Computed values

Compound & Symmetry & Theory & Result \\
\hline
MnNi3Na6Sb2O12 & P2 & r2SCAN+U & piezoelectric charge coefficient d_33 along the direction of its maximum 0.6 pC/N; e_33,max 0.10 C m⁻²; maximum e31,f 0.11 C m⁻²; hydrostatic piezoelectric coefficient d_h 0.1 pC/N; minimum principal strain per unit electric field along the polar axis -0.48 pC/N; largest shear component of the piezoelectric tensor d_ij 1.0 pC/N \\
Cr4FeMgO8 & F-43m & r2SCAN+U & piezoelectric charge coefficient d_33 along the direction of its maximum 1.1 pC/N; e_33,max 0.20 C m⁻²; maximum e31,f 0.29 C m⁻²; hydrostatic piezoelectric coefficient d_h 0.1 pC/N; largest shear component of the piezoelectric tensor d_ij 3.0 pC/N \\
Ca2FeAlO5 & Ima2 & r2SCAN+U & piezoelectric charge coefficient d_33 along the direction of its maximum 3.9 pC/N; e_33,max 0.53 C m⁻²; maximum e31,f 0.98 C m⁻²; hydrostatic piezoelectric coefficient d_h 1.9 pC/N; minimum principal strain per unit electric field along the polar axis -3.9 pC/N; largest shear component of the piezoelectric tensor d_ij 7.6 pC/N \\
NaO3 & Imm2 & r2SCAN+U & piezoelectric charge coefficient d_33 along the direction of its maximum 20.5 pC/N; e_33,max 0.45 C m⁻²; maximum e31,f 0.50 C m⁻²; hydrostatic piezoelectric coefficient d_h 4.2 pC/N; minimum principal strain per unit electric field along the polar axis -12.5 pC/N; largest shear component of the piezoelectric tensor d_ij 30.4 pC/N \\
AlGd3S6 & Cmc2_1 & r2SCAN & piezoelectric charge coefficient d_33 along the direction of its maximum 1.2 pC/N; e_33,max 0.08 C m⁻²; maximum e31,f 0.20 C m⁻²; hydrostatic piezoelectric coefficient d_h 1.4 pC/N; minimum principal strain per unit electric field along the polar axis -0.95 pC/N; largest shear component of the piezoelectric tensor d_ij 2.8 pC/N \\
NiMnO3H & Cmc2_1 & r2SCAN & piezoelectric charge coefficient d_33 along the direction of its maximum 2.8 pC/N; e_33,max 0.39 C m⁻²; maximum e31,f 0.39 C m⁻²; hydrostatic piezoelectric coefficient d_h 0.8 pC/N; minimum principal strain per unit electric field along the polar axis -1.69 pC/N; largest shear component of the piezoelectric tensor d_ij 3.7 pC/N \\
La3FeO6 & Cmc21 & r2SCAN+U & piezoelectric charge coefficient d_33 along the direction of its maximum 1.7 pC/N; e_33,max 0.09 C m⁻²; maximum e31,f 0.33 C m⁻²; hydrostatic piezoelectric coefficient d_h 1.6 pC/N; minimum principal strain per unit electric field along the polar axis -1.0 pC/N; largest shear component of the piezoelectric tensor d_ij 4.5 pC/N \\
CoNa2GeO4 & Pmn2_1 & r2SCAN+U & piezoelectric charge coefficient d_33 along the direction of its maximum 16.26 pC/N; e_33,max 0.90 C m⁻²; maximum e31,f 1.06 C m⁻²; hydrostatic piezoelectric coefficient d_h 2.7 pC/N; minimum principal strain per unit electric field along the polar axis -10.6 pC/N; largest shear component of the piezoelectric tensor d_ij 22.1 pC/N \\
VCs3F8 & P6_3mc & r2SCAN+U & piezoelectric charge coefficient d_33 along the direction of its maximum 16.0 pC/N; e_33,max 0.40 C m⁻²; maximum e31,f 0.10 C m⁻²; maximum longitudinal piezoelectric voltage coefficient 142.9 mV m/N; maximum piezoelectric energy-harvesting FOM (e31,f)²/(ε_0ε_r) 0.1 GPa; hydrostatic piezoelectric coefficient d_h 20.4 pC/N \\
MnMg4S5 & I-4 & r2SCAN+rVV10 & piezoelectric charge coefficient d_33 along the direction of its maximum 5.84 pC/N; e_33,max 0.35 C m⁻²; maximum e31,f 0.32 C m⁻²; hydrostatic piezoelectric coefficient d_h 0.0 pC/N; largest shear component of the piezoelectric tensor d_ij 10.1 pC/N \\